{"compound": "Cd7Sn", "space_group": "Fm-3m", "method": "DFT (LDA)", "density of states within about 0.2 eV of the Fermi level [states/eV per atom]": 0.352}
{"compound": "Sc2Ti3Ir", "space_group": "R-3m", "method": "HISS", "density of states within about 0.2 eV of the Fermi level [states/eV per atom]": 0.530, "spin polarisation near the Fermi level [%]": -54.96, "largest spin moment on one atom [μB]": 1.042}
{"compound": "Nb4VN5", "space_group": "Amm2", "method": "HISS", "density of states within about 0.2 eV of the Fermi level [states/eV per atom]": 0.029}
{"compound": "Zr3CdC", "space_group": "Pm-3m", "method": "DFT-PBEsol", "density of states within about 0.2 eV of the Fermi level [states/eV per atom]": 0.530, "Drude plasma energy (mean over directions) [eV]": 3.688, "resistivity times mean free path, ρλ (mean over directions) [10⁻¹⁶ Ω m²]": 15.95}
{"compound": "B2 NiAl", "space_group": "Pm-3m", "system": "+4.5% shear strain between [110] and [001]", "method": "hybrid DFT (HSE06)", "density of states within about 0.2 eV of the Fermi level [states/eV per atom]": 0.299, "mean Fermi velocity [10⁵ m/s]": 9.687, "energy relative to the unstrained cell [meV/atom]": 9.117, "shear stress [GPa]": 5.533}
{"compound": "Hf3ZrCN3", "space_group": "I4mm", "method": "DFT (LDA)", "density of states within about 0.2 eV of the Fermi level [states/eV per atom]": 0.267}
{"compound": "Zr2CoSi2", "space_group": "Immm", "method": "DFT-PBEsol", "density of states within about 0.2 eV of the Fermi level [states/eV per atom]": 0.601, "shear modulus (Hill average) [GPa]": 114.3, "Young's modulus (Hill average) [GPa]": 280.7, "Poisson's ratio (Hill average)": 0.228, "longitudinal speed of sound in a polycrystal [km/s]": 7.137, "transverse speed of sound in a polycrystal [km/s]": 4.238}
{"compound": "AgRhPt2Al4", "space_group": "P4mm", "method": "DFT (r2SCAN)", "density of states within about 0.2 eV of the Fermi level [states/eV per atom]": 0.329}
{"compound": "Y2AlSi2", "space_group": "Immm", "method": "DFT (r2SCAN)", "density of states within about 0.2 eV of the Fermi level [states/eV per atom]": 0.453, "Drude plasma energy (mean over directions) [eV]": 4.061, "resistivity times mean free path, ρλ (mean over directions) [10⁻¹⁶ Ω m²]": 17.02}
{"compound": "Zr2CuSb3", "space_group": "P-4m2", "method": "DFT-PBEsol", "density of states within about 0.2 eV of the Fermi level [states/eV per atom]": 0.588, "Drude plasma energy (mean over directions) [eV]": 3.508, "Drude plasma energy (in the basal plane) [eV]": 4.056, "Drude plasma energy (along c) [eV]": 2.002, "resistivity times mean free path, ρλ (mean over directions) [10⁻¹⁶ Ω m²]": 19.53, "resistivity times mean free path, ρλ (in the basal plane) [10⁻¹⁶ Ω m²]": 15.74}
{"compound": "CoAu5", "space_group": "Cmmm", "method": "DFT-PBEsol", "remark": "not the ground state", "density of states within about 0.2 eV of the Fermi level [states/eV per atom]": 0.910, "spin polarisation near the Fermi level [%]": -68.28, "largest spin moment on one atom [μB]": 1.803}
{"compound": "AlPd3", "space_group": "Pm-3m", "method": "GW (G₀W₀@PBEsol)", "density of states within about 0.2 eV of the Fermi level [states/eV per atom]": 0.827, "mean Fermi velocity [10⁵ m/s]": 3.595}
{"compound": "SrPtAs", "space_group": "P-6m2", "method": "PBEsol+SOC", "density of states within about 0.2 eV of the Fermi level [states/eV per atom]": 0.524, "mean Fermi velocity [10⁵ m/s]": 5.526}
{"compound": "Cu2In", "space_group": "Cmcm", "system": "at 8 GPa", "method": "HISS", "density of states within about 0.2 eV of the Fermi level [states/eV per atom]": 0.161}
{"compound": "Heusler HfNi2Al", "space_group": "Fm-3m", "method": "HISS", "density of states within about 0.2 eV of the Fermi level [states/eV per atom]": 0.494, "mean Fermi velocity [10⁵ m/s]": 5.047}
{"compound": "Cu3O", "space_group": "P-31m", "system": "at 3 GPa", "method": "DFT (r2SCAN)", "density of states within about 0.2 eV of the Fermi level [states/eV per atom]": 0.205}
{"compound": "LaScC", "space_group": "Pmmn", "method": "HSE12s", "density of states within about 0.2 eV of the Fermi level [states/eV per atom]": 0.639}
{"compound": "Rh2Zr3Cd", "space_group": "Fmmm", "method": "TPSS", "density of states within about 0.2 eV of the Fermi level [states/eV per atom]": 0.901}
{"compound": "alpha-Sr2VO4", "space_group": "I4/mmm", "method": "DFT (r2SCAN)", "density of states within about 0.2 eV of the Fermi level [states/eV per atom]": 0.289, "spin polarisation near the Fermi level [%]": 97.73, "largest spin moment on one atom [μB]": 0.858}
{"compound": "La2RhAu", "space_group": "R3m", "method": "MS-PBEl", "density of states within about 0.2 eV of the Fermi level [states/eV per atom]": 0.568, "mean Fermi velocity [10⁵ m/s]": 3.290}
{"compound": "Au5In", "space_group": "C2/m", "method": "DFT (r2SCAN)", "density of states within about 0.2 eV of the Fermi level [states/eV per atom]": 0.281, "shear modulus (Hill average) [GPa]": 13.78, "Young's modulus (Hill average) [GPa]": 40.00, "Poisson's ratio (Hill average)": 0.451, "longitudinal speed of sound in a polycrystal [km/s]": 3.034, "transverse speed of sound in a polycrystal [km/s]": 0.905}
{"compound": "Sb3Se2", "space_group": "R-3m", "system": "biaxially strained by -2.4% in the (0001) plane", "method": "r2SCAN+SOC", "density of states within about 0.2 eV of the Fermi level [states/eV per atom]": 0.562, "mean in-plane stress, positive in tension [GPa]": -1.631}
{"compound": "AsTe", "space_group": "I4/mmm", "method": "DFT-PBEsol", "density of states within about 0.2 eV of the Fermi level [states/eV per atom]": 0.360, "mean Fermi velocity [10⁵ m/s]": 12.04}
{"compound": "NbCo2Pt", "space_group": "Fm-3m", "method": "LAK", "density of states within about 0.2 eV of the Fermi level [states/eV per atom]": 0.677, "mean Fermi velocity [10⁵ m/s]": 3.948, "spin polarisation near the Fermi level [%]": -2.69, "largest spin moment on one atom [μB]": 2.041}